Computed values

With SevenNet-0 (machine-learned potential), we obtain for Zr₅Ta [#189] a formation energy of 0.08 eV/atom.
Calculations on HfRuIn5 [P4/mmm] with DFT (PBEsol) yield a formation energy of -0.10 eV/atom.
Calculations on Ta₄CdC₂As [#187] with DFT-LDA (remark: doubtful: it includes the strain energy of another functional's geometry) yield a formation energy of -0.52 eV/atom.
Calculations on Ca₈Pt [#225] with HSE06 hybrid DFT (remark: doubtful: it includes the strain energy of another functional's geometry) yield a formation energy of -0.26 eV/atom.
Calculations on BaSrSi4 [P6/mmm] with r2SCAN meta-GGA yield a formation energy of -0.37 eV/atom.
Calculations on CaAgCl₄ [#140] with SevenNet-l3i5 (machine-learned potential) yield a formation energy of -1.36 eV/atom.
Calculations on Ag2Zn5Al [I4/mmm] (started as I4mm) with r2SCAN-L (remark: doubtful: it includes the strain energy of another functional's geometry) yield a formation energy of 0.05 eV/atom.
Calculations on MoCo₂Ni [#123] with DFT-LDA yield a formation energy of -0.08 eV/atom.